Within GGA-PBE, RbAlSiO4 (P63, No. 173) (remark: doubtful) is found to have a harmonic mean of the directional hole effective masses of 1.937 m0.
Sn2ZrHfO6 (Pmm2, No. 25) (in the Ge2ZrHfO6 lattice) was studied in r²SCAN (remark: doubtful), where its harmonic mean of the directional hole effective masses equals 0.507 m0.
K2SnGeCl6 (Pm, No. 6) (biaxially strained by -1.5% in the (100) plane) was studied in LAK (remark: doubtful), where its harmonic mean of the directional hole effective masses equals 1.121 m0.
Li8HfO6 (R-3, No. 148) was studied in r²SCAN, where its harmonic mean of the directional hole effective masses equals 1.299 m0.
Within GGA-PBE, a 2D slab of W2S3Se (biaxial strain ε∥ = -2%) is found to have a harmonic mean of the directional hole effective masses of 0.461 m0, an E(ε) − E(0) of 13.52 meV per atom and an avg. in-plane σ2D (tension > 0) of -3.634 N/m.
Within LDA, tetragonal lead(II) oxide (biaxially strained by +2.25% in the (001) plane, cell otherwise fixed) (remark: doubtful) is found to have a harmonic mean of the directional hole effective masses of 1.511 m0.
Within GGA-PBEsol, TiSiO4 (I-4) (remark: doubtful) is found to have a harmonic mean of the directional hole effective masses of 1.647 m0.
Within AM05, Si2CO6 (C222, No. 21) (at 2.5 GPa) (remark: doubtful) is found to have a harmonic mean of the directional hole effective masses of 2.215 m0.
SrCaZr2O6 (Fm-3m, No. 225) was studied in GGA-PBE (remark: doubtful), where its harmonic mean of the directional hole effective masses equals 1.295 m0.
Cd4Bi6ICl (C2) was studied in r²SCAN, where its harmonic mean of the directional hole effective masses equals 0.275 m0.
Within GGA-PBE, YGaAlN3 (P21, No. 4) (uniaxial ε_[010] = +2.4%, ε⊥ = 0) is found to have a harmonic mean of the directional hole effective masses of 1.348 m0, an E(ε) − E(0) of 5.249 meV per atom and a σ (uniaxial, tension positive) of 5.425 GPa.
Within GLLB-SC, a 2D slab of Hf3TiSe8 (uniaxially strained in-plane by +0.5%, normal to a shortest lattice vector) is found to have a harmonic mean of the directional hole effective masses of 0.196 m0.
SnSiO4 (P-6m2) was studied in r²SCAN (remark: doubtful), where its harmonic mean of the directional hole effective masses equals 5.094 m0.
Within GGA-PBEsol, a 2D slab of YSnSbS4 (in the ScSnSbS4 lattice) is found to have a harmonic mean of the directional hole effective masses of 0.310 m0.
HfZr3O8 (I-42m, No. 121) (biaxially strained by +0.75% in the (110) plane) was studied in GGA-PBEsol (remark: doubtful), where its harmonic mean of the directional hole effective masses equals 1.226 m0.
SnSi4C5 (P3m1, No. 156) was studied in GGA-PBE, where its harmonic mean of the directional hole effective masses equals 0.603 m0.
cesium lead iodide (CsPbI3) (Pm-3m, No. 221) (in the CsPbBr3 lattice) was studied in GGA-PBEsol, where its harmonic mean of the directional hole effective masses equals 0.033 m0.
Within GGA-PBE, a 2D slab of lead selenide (PbSe) (biaxial strain ε∥ = -1.2%) is found to have a harmonic mean of the directional hole effective masses of 0.122 m0, an E(ε) − E(0) of 3.510 meV per atom and an avg. in-plane σ2D (tension > 0) of -0.950 N/m.
Within GGA-PBEsol, Ga2PAs (Cmm2) is found to have a harmonic mean of the directional hole effective masses of 0.146 m0.
Hf2ZrSnO8 (R3m, No. 160) was studied in r2SCAN+D3(BJ)-ATM, where its harmonic mean of the directional hole effective masses equals 0.906 m0.
SiGe5N8 (Pm, No. 6) (+0.75% [010]/[001] shear strain) was studied in GGA-PBEsol (remark: doubtful), where its harmonic mean of the directional hole effective masses equals 5.858 m0.
Within GGA-PBE, a 2D slab of lead selenite (PbSeO3) is found to have a harmonic mean of the directional hole effective masses of 2.280 m0.
GeSi3O8 (Cmmm, No. 65) was studied in GGA-PBEsol, where its harmonic mean of the directional hole effective masses equals 1.237 m0.
ZrSn3S4Se4 (P3m1, No. 156) was studied in LAK, where its harmonic mean of the directional hole effective masses equals 0.318 m0.
zinc-blende GeC (F-43m) (-1.5% biaxial strain in the (110) plane) was studied in GLLB-SC, where its harmonic mean of the directional hole effective masses equals 0.360 m0.
Within GGA-PBEsol, Li2TaNbO6 (R3, No. 146) (+1.5% [1-100]/[11-20] shear strain) is found to have a harmonic mean of the directional hole effective masses of 2.012 m0, an E(ε) − E(0) of 0.572 meV per atom and a shearing stress of 1.215 GPa.
Within r²SCAN, PbTi2SnO6 (P4/mmm, No. 123) (at 3 GPa) is found to have a harmonic mean of the directional hole effective masses of 0.420 m0.
BaSrHfTiO6 (F-43m) was studied in GGA-PBEsol (remark: doubtful), where its harmonic mean of the directional hole effective masses equals 1.171 m0.
YLuScAlO6 (R3, No. 146) was studied in mBJ (remark: doubtful), where its harmonic mean of the directional hole effective masses equals 2.829 m0.
Within GGA-PBEsol, low-temperature lithium arsenate (uniaxial ε_[001] = +2.4%, ε⊥ = 0) is found to have a harmonic mean of the directional hole effective masses of 2.929 m0, an E(ε) − E(0) of 2.096 meV per atom and a σ (uniaxial, tension positive) of 2.771 GPa.
baddeleyite-type TaNO was studied in GLLB-SC (remark: doubtful), where its harmonic mean of the directional hole effective masses equals 1.266 m0.
Within GLLB-SC, BaCaTi2O6 (P4/mmm, No. 123) (at 4 GPa) (remark: doubtful) is found to have a harmonic mean of the directional hole effective masses of 1.669 m0.